## η-Ti3N2 in R-3m
r²SCAN results
density: 5.11 g/cm³
energy above competing phases: 11 meV/atom
cohesive energy: 6.38 eV/atom
states at Fermi level: 0.35 per eV per atom

## CaGa4O7 in C2/c
r2SCAN+rVV10 results
bulk modulus: 115 GPa